First-principles data

At the r²SCAN+rVV10 level, La<sub>5</sub>Te<sub>7</sub> (C2/m, No. 12) shows a single-crystal elastic constant C44 of 17.9 GPa, a single-crystal elastic constant C55 of 18.7 GPa, a single-crystal elastic constant C66 of 29.3 GPa, a single-crystal elastic constant C15 of -3.9 GPa, a single-crystal elastic constant C25 of -2.1 GPa and a single-crystal elastic constant C35 of -2.2 GPa.
At the DFT (r2SCAN) level, HfVMo (Imma, No. 74) shows a single-crystal elastic constant C11 of 292 GPa, a single-crystal elastic constant C12 of 135 GPa, a single-crystal elastic constant C13 of 156 GPa, a single-crystal elastic constant C22 of 245 GPa, a single-crystal elastic constant C23 of 147 GPa and a single-crystal elastic constant C33 of 249 GPa.
At the r²SCAN+rVV10 level, TiTe<sub>5</sub> (Cm, No. 8) shows a single-crystal elastic constant C46 of 1.2 GPa.
At the DFT (r2SCAN) level, D023 MgAg<sub>3</sub> (I4/mmm, No. 139) shows a single-crystal elastic constant C11 of 110 GPa, a single-crystal elastic constant C12 of 75.1 GPa, a single-crystal elastic constant C13 of 79.0 GPa, a single-crystal elastic constant C33 of 112 GPa, a single-crystal elastic constant C44 of 55.2 GPa and a single-crystal elastic constant C66 of 46.6 GPa.
According to DFT (r2SCAN), La<sub>2</sub>MnTiS<sub>6</sub> (P2<sub>1</sub>/c, No. 14) has a single-crystal elastic constant C11 of 99.8 GPa, a single-crystal elastic constant C12 of 58.6 GPa, a single-crystal elastic constant C13 of 53.9 GPa, a single-crystal elastic constant C22 of 126 GPa, a single-crystal elastic constant C23 of 60.7 GPa and a single-crystal elastic constant C33 of 133 GPa.
According to DFT (r2SCAN), SrPtAl<sub>2</sub>Si (I4mm, No. 107) has a single-crystal elastic constant C11 of 150 GPa, a single-crystal elastic constant C12 of 51.8 GPa, a single-crystal elastic constant C13 of 70.1 GPa, a single-crystal elastic constant C33 of 157 GPa, a single-crystal elastic constant C44 of 58.2 GPa and a single-crystal elastic constant C66 of 59.9 GPa.
According to DFT (r2SCAN), LaCu4Si2 (Cmmm) has a single-crystal elastic constant C44 of 82.6 GPa, a single-crystal elastic constant C55 of 47.4 GPa and a single-crystal elastic constant C66 of 84.3 GPa.
At the DFT (r2SCAN) level, Zr6PtZn (I4/mmm) shows a single-crystal elastic constant C11 of 143 GPa, a single-crystal elastic constant C12 of 94.0 GPa, a single-crystal elastic constant C13 of 101 GPa, a single-crystal elastic constant C33 of 140 GPa, a single-crystal elastic constant C44 of 63.4 GPa and a single-crystal elastic constant C66 of 61.2 GPa.